At the HSE06 level, Co5Cu(11-20) (space group P-6m2) (6.2-Å-thick slab) (remark: doubtful: the run may have ended in a false, metastable or unconverged electronic or spin state) shows a work function of 4.4 eV.

At the HSE06 level, Hf2Zr3N4(10-10) (space group P-3m1) (11.1-Å-thick slab) shows a work function of 3.5 eV.

According to r2SCAN+SOC, NbW2Mo(010) (space group Immm) (9.0-Å-thick slab) has a work function of 4.6 eV.

According to r2SCAN+SOC, TaMo10(100) (space group C2/m) (5.6-Å-thick slab) has a work function of 3.7 eV.